DFT results

Formula  Case  Theory  Remark  Height above the adsorbate-free surface's top heavy atom [Å]
amorphous SiO2 with a surface Si-CH3 density of 4.1 nm⁻²  C atom (in a molecule with no bond to the surface; bonded to 3 H and C; one of 2 alike) of intact adsorbed Hf(MeCp)2Me(OMe), θ = 0.69 nm⁻²  r2SCAN+rVV10  one small patch, and a learned potential made the glass  0.4
pristine rhodium (111) substrate  O atom (in CO; bonded to C; O-C 1.15 Å) of reacted Cr(CO)6 (split into C4CrO4 (on Rh) and 2 × CO (on Rh)), θ = 1.01 nm⁻²  r2SCAN+rVV10  other products may be lower  3.1
0.25 ML O(fcc)/Ir(111)-(2×2)  Cl atom (bonded to Mo; Cl-Mo 2.29 Å) of intact adsorbed MoCl5, θ = 0.98 nm⁻²  r2SCAN+rVV10  may be in another magnetic state; at best metastable, as a reacted form is lower; a bond of the surface opens  3.9
hydroxylated monoclinic HfO2(-111), with 2.3 terminal OH and 2.3 bridging OH per nm²  O atom (bonded to C, and to Hf of the surface; O-C 1.27 Å, O-surface Hf 2.26 Å) of intact adsorbed Co(CO)3(NO), coverage 0.76 per nm²  r2SCAN+rVV10  a bond of the surface opens  0.6
pristine platinum (111) substrate  O atom (in C3NiO3; bonded to C; O-C 1.13 Å) of the adsorbed product of the step Ni(CO)4 → Ni(CO)3* + CO*, θ = 0.94 nm⁻²  r2SCAN+rVV10  the program warned about the relaxation's electronic state; the product may have lower forms  4.8
Si(100)-(2×1):H,OH with one of each on every dimer and all OH along the same edge of the row  Cl atom (bonded to Nb; Cl-Nb 2.27 Å) of intact adsorbed NbCl5, θ = 0.85 nm⁻²  r2SCAN+rVV10  the surface is metastable, as it has a lower form  3.8
clean (-111)-oriented monoclinic ZrO2 surface  F atom (bonded to Si; F-Si 1.58 Å) of intact adsorbed SiF4, θ = 0.75 nm⁻²  r2SCAN+rVV10  at best metastable, as a reacted form is lower  2.8
bare rutile SnO2(110)  N atom (in C9H17HfN2; bonded to 2 C and Hf; N-C 1.45 to 1.46 Å, N-Hf 2.04 Å) of reacted HfCp(NMe2)3 (split into C9H17HfN2 (on O) and C2H6N (on Sn)), coverage 0.78 per nm²  r2SCAN+rVV10  other products may be lower  3.3